First-principles data

Q: What does PBEsol on r2SCAN geometries give for Be on Ru's site in amorphous Ru37Ta37N26 (mean over sites) (remark: not checked against measurements; a learned potential made the glass; only 2 sites gave a value; sites were chosen for an easy hop of the host's atom)?
A: The barrier to jump into a neighbouring Ru vacancy is 0.82 eV.